First-principles data

Mg3Au4Ga7 (C2/m) / r2SCAN / formation enthalpy -0.25 eV per atom
Pd2Cu2Au7 (Immm) / r2SCAN / free-carrier plasma frequency 6.10 eV / Fermi velocity vF (rms) 9.08 ×10⁵ m/s / bulk resistivity × electron mean free path 12.4 ×10⁻¹⁶ Ω m² / lowest plasma frequency ωp 5.36 eV / max. plasma freq. 6.59 eV / ρ0λ along the best axis 10.9 ×10⁻¹⁶ Ω m²
La4Rh3Bi8 (P-4m2) / r2SCAN+rVV10 / theoretical energy gap 0.00 eV
Na2Sc2UTe6 (C2/m) / r2SCAN+rVV10 / occupied Te 5s band center relative to the valence band maximum -10.49 eV / number of electrons in occupied 5p states per Te atom 4.6 / occupied Te 5p band center relative to the valence band maximum -2.07 eV
Na2NiRhO4 (P2/m) / r2SCAN+U / formation enthalpy -1.44 eV per atom
La3Mg2In (Cmmm) / r2SCAN / La–In nearest-neighbor distance 3.41 Å / La–Mg nearest-neighbor distance 3.41 Å
PtGaTaO6 (P4_2nm) / HSE06 / theoretical energy gap 2.78 eV
Ba2Bi2CuMgF14 (C2/c) / r2SCAN+U / spontaneous magnetization 0.039 T